- amorphous 1:3:6 indium-gallium-zinc oxide, Ga atom (bonded to 4 O; 3.10 Å from the defect) at interstitial H (charge +1; as a hydroxyl; nearest metals Ga at 2.4 Å, In at 2.6 Å, In at 2.6 Å, Zn at 2.7 Å and Zn at 2.9 Å): r2SCAN meta-GGA (remark: not checked against measurements; a learned potential made the glass; without the cell's charged background, about 0.2 eV higher per unit of positive charge; with the core hole its sign may differ) initial-state Ga 1s binding-energy shift (relative to its element's mean in the defect-free film) 0.50 eV, initial-state Ga 1s binding-energy shift (relative to the same atom without the defect) 0.21 eV
- the first transition state in the aqueous cleavage of the Si-O bond of Si(OH)3-OAl(OH)2(H2O) (a cluster model of a silicate of Al) by OH⁻, 3 further explicit waters, etchant at 1 mol/L, associative path; at this point: Si-O forms and 2 H transfers: ωB97M-V/SMD//B3LYP-D4 Si-O Wiberg bond order (bond to the leaving group) 0.64, intrinsic atomic orbital charge on the central Si 1.85 e, intrinsic atomic orbital charge on the leaving O -1.01 e, Si-O Wiberg bond order (forming bond) 0.49
- wurtzite CoO(0001) with 5.7 bridging OH per nm² (a model of cobalt's native oxide), reaction [C6H5N]H* + HfCl4 → [C6H5N]HfCl3* + HCl at a full inhibitor layer of aniline (bound by aniline + OH* → C6H6N* + H2O; 3.6 per nm²), 1.40 nm² cell, gas at 10 Pa: transition-state theory on HSE06-D3(BJ)//r²SCAN+rVV10 (remark: not checked against measurements; from a constrained structure, not a true saddle; the products lie above the transition state; with estimated vibrations) log10 of the rate constant of the reaction from the adsorbed state in s⁻¹ (250 °C) -20.9
- single O<sub>2</sub> molecule in an interstitial position in low-density (4.75 g/cm³) amorphous InGaZnO<sub>4</sub>, void-adjacent site where it sits as triplet O<sub>2</sub> in charge state 0, neither O bonded to a metal: DD-PBE0 (remark: a learned potential made the glass; not checked against measurements, and a related check on crystals missed; one site in one model) transition level below conduction band (0/-2) 0.86 eV, transition level below conduction band (0/-1) 1.00 eV, transition level below conduction band (-1/-2) 0.73 eV
- R3m-phase InGaZnO<sub>4</sub> doped on the Zn site at Nb/(Nb + Zn) = 11.1 at.% (1.4×10²¹ Nb atoms/cm³), ordered uncharged dopants in a crystal with separate gallium and zinc layers, r2SCAN-optimized lattice of the undoped material, spin-orbit effects ignored: TASK on r²SCAN geometries (remark: not checked against measurements) shift of the valence band edge on doping (aligned at the host's cores) -0.204 eV, spectral weight kept by the valence band edge 73 %, share of the valence band edge on Nb 0.5 %, spin splitting of the valence band edge (minority minus majority) 0.008 eV, shift of the conduction band edge on doping (aligned at the host's cores) -0.042 eV, spectral weight kept by the conduction band edge 98 %
- gas-phase ion-pair dissociation e⁻ + GeClBr → GeBr⁺ + Cl⁻ + e⁻: PBE0-D3(BJ)//ωB97X-D3(BJ) (remark: not checked against measurements) thermochemical threshold energy at 0 K 7.85 eV
- Mo(110), with half a layer of O in threefold hollows (2×1), C atom (in C8H10O2Ru; bonded to O and Ru) of reacted tricarbonyl(2,3-dimethylbutadiene)ruthenium (split into C8H10O2Ru (on Mo and O) and CO (on Mo)), coverage 0.89 per nm²: PBEsol ΔSCF on r²SCAN+rVV10 geometries (remark: not checked against measurements; other products may be lower) core-level C 1s binding-energy shift (relative to C bonded to O and Ru in gaseous Ru(dmbd)(CO)3, after adding the adsorbate-free surface's work function) -1.39 eV
- c-C(C)CCCHCHCH/Ru(10-15): r²SCAN+rVV10//rev-vdW-DF2 (remark: the same calculation in rev-vdW-DF2 missed its lab check) formation energy (against CH4(g) and H2(g)) 7.39 eV
- gas-phase abstraction reaction of GeCl<sub>2</sub> with SiH<sub>3</sub> to give GeCl and SiH<sub>3</sub>Cl: transition-state theory with Eckart tunneling on PBE0-D3(BJ)//ωB97X-D3(BJ) (remark: overstated, as the saddle lies below the reactants) log10 of the rate constant in cm³ molecule⁻¹ s⁻¹ (100 °C, high-pressure limit) -9.4, log10 of the rate constant in cm³ molecule⁻¹ s⁻¹ (200 °C, high-pressure limit) -9.4, log10 of the rate constant in cm³ molecule⁻¹ s⁻¹ (300 °C, high-pressure limit) -9.6, log10 of the rate constant in cm³ molecule⁻¹ s⁻¹ (400 °C, high-pressure limit) -10.0
- β-Ga2O3 (C2/m), Mg on Ga's site, on the 4i site with 6 O neighbours at a mean 2.00 Å: r²SCAN with HSE06 band edges (remark: a further charge may be stable; this method missed its lab check) highest stable charge 0.00 e, lowest stable charge -1 e
- MoSi2 (I4/mmm), randomly placed Mo atoms on Si sites, 5.8 per 100 lattice sites, or 9% of the Si sites: DFT (PBEsol) shortest distance from Mo to the nearest Mo 2.37 Å, shortest distance from Mo to the nearest Si 2.40 Å, shortest distance from Si to the nearest Si 2.42 Å
- gas-phase electron-impact dissociative ionization CoCl(NH<sub>2</sub>) + e⁻ → NH<sub>2</sub>⁺ + CoCl + 2e⁻: B2GP-PLYP-D3(BJ)//ωB97X-D3(BJ) (remark: not checked against measurements; an electronic state is unsure; spin-contaminated) thermochemical threshold energy at 0 K 14.83 eV
- NH<sub>2</sub>* on Ir(111), periodic surface cell of 1.03 square nanometres: RPBE//rev-vdW-DF2 (remark: lies above a mixture of thinner and denser layers in rev-vdW-DF2) mean formation energy per adsorbate (12.6 per nm², against NH3(g) and H2(g)) 0.74 eV, mean formation energy per adsorbate (13.6 per nm², against NH3(g) and H2(g)) 0.87 eV
- amorphous In-Ga-Zn oxide (In:Ga:Zn = 1:1:4), O atom (bonded to 2 In and 2 Zn; 3.09 Å from the defect) at interstitial H (charge -1; as H on metal; nearest metals In at 1.8 Å, Ga at 2.4 Å, Zn at 2.6 Å, Zn at 2.7 Å and Ga at 3.3 Å): HSE06 on r²SCAN geometries (remark: such values missed their lab check; a learned potential made the glass; usually not the lowest form at this charge) quadrupole coupling C_Q of ¹⁷O -2.21 MHz
- LuNiSi<sub>2</sub> (#63), r2SCAN-relaxed structure, a < c < b: r2SCAN meta-GGA mean Fermi velocity 7.09 ×10⁵ m/s
- a-SiO<sub>2</sub> with a surface OH coverage of 4.1 per nm², tricarbonyl(trimethylenemethane)ruthenium adsorbed on a full inhibitor layer of (3-aminopropyl)triethoxysilane (bound by APTES + H* → SiC7H18NO2* + C2H6O; 1.4 per nm²), 1.45 nm² periodic slab model: rev-vdW-DF2//r²SCAN+rVV10 (remark: not checked against measurements; one patch of a glass that a learned potential made; the slab has a lower form) molecular adsorption energy (negative if bound) -0.54 eV